Compound, Theory, Remark, Activation energy from the adsorbed reactant [eV]
rearrangement cyclo[C(CF3)CHC(CF3)OSiO]* → SiOC(CF3)(CHC(CF3)(O))* on Ir (111), rev-vdW-DF2, this method missed its lab check, 0.49